Simulation summary

compound & space group & system & method & remark & result \\
\hline
solid Cr(C5H5)(allyl)(CO)2 & - & molecular crystal, space group P21/c, 8 formula units per primitive cell, an ordered model of a disordered crystal & r²SCAN-D4//rev-vdW-DF2 & the same calculation in rev-vdW-DF2 missed its lab check on differences between like compounds & static-lattice sublimation energy 86.4 kJ mol⁻¹; enthalpy of sublimation at 298 K 80.5 kJ mol⁻¹; D4 dispersion correction to the static sublimation energy 49.0 kJ mol⁻¹ \\
CH3CHOH adsorbed on Mo(110) precovered with 1.7 C6H6 per nm² & - & 1.75 nm² cell & r²SCAN+rVV10//rev-vdW-DF2 & the same calculation in rev-vdW-DF2 missed its lab check on clean surfaces & E_form (ref. CH4(g), H2O(g), H2(g)) 1.32 eV \\
Si(100)-(2×1), with one H on each dimer atom & - & etch step (*Si)2(*SiH)SiH + F2(g) → (*Si)(*SiH)SiHF + *SiF (F2 breaking the Si-Si back bond; doped with P; P in place of a subsurface Si, two bonds from the site), 1.18 nm² cell & r²SCAN+rVV10 & a state is metallic, and so sensitive to the k-mesh; for very heavy doping, and the dopant's effect is uncertain by about 0.1 eV & ΔZPE of reaction, from isolated reactants to product 0.08 eV \\
CoCp2 adsorbed on bare RuAl(110) & - & coverage 1.00 per nm², intact & rev-vdW-DF2 & partly dissociated, with a bond stretched by over 18%; at best metastable, as a reacted form is lower in r2SCAN+rVV10 & shortest bond from adsorbate Co to surface Al 2.39 Å \\
bare Cu(111) & - & one impact of a neutral 25 eV O atom, incident along the normal, on a line that passes 0.71 Å from Cu at the top and 1.90 Å from Cu at the top, slab at 0 K, depths below the host's highest atom, negative above it & r²SCAN molecular dynamics & one trajectory, not a mean & projectile d_NN (t = 0.5 fs) 2.90 Å; projectile d_NN (t = 4.1 fs) 2.29 Å; projectile d_NN (t = 7.6 fs) 1.70 Å; projectile d_NN (t = 11.3 fs) 1.19 Å; projectile d_NN (t = 12.6 fs) 1.15 Å; projectile d_NN (t = 16.1 fs) 1.52 Å \\
α-cristobalite SiO2(101) surface with 4.9 single silanol groups per nm² & - & band of the Hf-O stretch of OH bonded to Hf (one mode per cell) at the reacting site after the step Hf-O-H* + Hf(NMe2)4 → Hf-O-Hf(NMe2)3* + HNMe2 (earlier: HfCl4 binds at O-H and loses Cl as HCl, then H2O replaces the grafted group's Cl with OH, releasing HCl (three times)), 1.6 nm² cell & rev-vdW-DF2 & the product may have lower forms & d_avg of the bonds involved in the stretching mode 1.993 Å \\
gaseous Zr(SiH3)(NMe2)3⁻ & - & doublet, anion of: tris(dimethylamido)(silyl)zirconium & ωB97X-D3(BJ) & - & zero-point energy E_ZP 7.206 eV \\
ordered Hf0.5Zr0.5O2 & Pc & (W_Hf–Ga_Hf) defect complex, polar orthorhombic phase, Hf and Zr in alternate (001) planes, charge 0, spin 1/2, about C1 symmetry, nucleus: Zr with 7 O at 2.06 to 2.27 Å, 3.39 Å from the atom with the most spin & HSE06 & hardly checked against measurements for such a metal; the isotropic part is numerically unsure by about 3 MHz; the isotropic part lacks core polarization & ⁹¹Zr Fermi contact term A_iso -8.75 MHz \\
clean 2×1 surface of pseudomorphic Si0.5Ge0.5(001) with the Si in-plane lattice parameter (in-plane strain −2.0%) & - & reaction AsH3(g) → AsH2* + H* (dissociative adsorption; AsH2 goes to the Si atom and H to the Ge atom) at the two atoms of one dimer (bare Si and bare Ge), 2.36 nm² cell & transition-state theory on rev-vdW-DF2//r²SCAN+rVV10 & r2SCAN+rVV10 missed its lab check on barriers; one random arrangement of the alloy & lg(r/s⁻¹) per free surface site, gas → TS, 1 Torr, 400 °C 2.6; lg(r/s⁻¹) per free surface site, gas → TS, 1 Torr, 600 °C 2.6; lg(r/s⁻¹) per free surface site, gas → TS, 1 Torr, 800 °C 2.6; lg(r/s⁻¹) per free surface site, gas → TS, 1 Torr, 1000 °C 2.6; log10 of the rate constant in s⁻¹ from the adsorbed state at 400 °C 7.8; log10 of the rate constant in s⁻¹ from the adsorbed state at 600 °C 8.8 \\
V_O + 2 H near the a-ZrO2/a-SiO2 interface & - & 0.3 Å into the amorphous ZrO2 from interface 1 & HSE06 & one site in one model; the passivant doesn't stay bonded at the defect; the defect moves or rebonds away from this site & net spin magnetic moment in charge state +3 1 μB; peak single-atom spin from Hirshfeld population analysis, on Zr, in the +3 charge state 0.48 μB \\
O vacancy near the interface of a Hf0.5Zr0.5O2 and SiO2 bilayer on Si(001), Hf0.5Zr0.5O2 outermost & - & 3.6 Å into the amorphous Hf0.5Zr0.5O2 from interface 2, the first interface of SiO2 with Hf0.5Zr0.5O2, at a site bonded to 1 Hf + 3 Zr & TASK & one site in one model; a metastable level in HSE06; a nearby site is lower; a lower state of another sort isn't counted; the same calculation in HSE06 missed its lab check & +1/0 trap level above the silicon valence band edge 0.44 eV \\
the gas-phase ion-pair formation e⁻ + Mo(NtBu)2(NMe2)2 → Mo(NtBu)2(NMe2)⁻ + NMe2⁺ (rearranged) + e⁻ & - & - & r²SCAN-D4//ωB97X-D3(BJ) & not checked against measurements & minimum energy thermochemically required for the reaction at 0 K 8.09 eV \\
InAlP2 (space group P-4m2) in which Zn replaces 6.25% of the In atoms (6.8×10²⁰ cm⁻³) & - & ordered alloy, periodic array of neutral dopants, at the undoped r2SCAN lattice, no spin-orbit coupling & TASK on r²SCAN geometries & not checked against measurements & Γ→Z conduction valley energy at fraction 0.21 relative to the conduction band edge (undoped host) 0.113 eV; Δ energy of the conduction valley 0.21 of the way from Γ to Z above the CBM, doped vs. undoped -0.014 eV; conduction valley energy at R relative to the CB edge, undoped host 0.117 eV; Δ(E_R − E_CBM) of the conduction valley at R on doping -0.014 eV \\
reaction Co(tmeda)Cl2* → Co(CH3N(CH2)CH2CH2N(CH3)CH3)Cl2* + H* on Co/Si-terminated CoSi(100) precovered with 10.2 H per nm² & - & 1.56 nm² cell, tmeda: tetramethylethylenediamine & harmonic transition-state theory on r²SCAN+rVV10//rev-vdW-DF2 & the same calculation in rev-vdW-DF2 missed its lab check on clean surfaces' barriers; the slab's lower magnetic state isn't used; may be too fast, as any rise to the separated fragments isn't counted & decadic logarithm of the forward rate coefficient in s⁻¹ at 200 °C -4.5; decadic logarithm of the forward rate coefficient in s⁻¹ at 300 °C -1.4; decadic logarithm of the forward rate coefficient in s⁻¹ at 400 °C 0.8; log10 of the reactive sticking probability at 300 °C, assuming no blocking by the layer -16.3 \\
Co & P63/mmc & in tension along [10-11], other stresses relaxed & PBEsol & - & true tensile stress σ at ε = 8.8% -2.80 GPa; true tensile stress σ at ε = 10% -7.48 GPa \\
β-Si3N4(0001), surface coverage 6.0 NH2 nm⁻² and 6.0 NH nm⁻² & - & reaction N-H* + V(NMe2)4 → N-V(NMe2)3* + HNMe2 (first ligand exchange), 1.50 nm² cell & r²SCAN+rVV10 & not checked against measurements & adsorption energy before reaction (negative if bound) -0.65 eV; energy change on going from the separated reactants to the separated products -0.11 eV; reaction energy at the most stable site found, from separated reactants to separated products -0.22 eV; reaction energy ΔE, separated reactants → adsorbed products (before desorption) 0.55 eV \\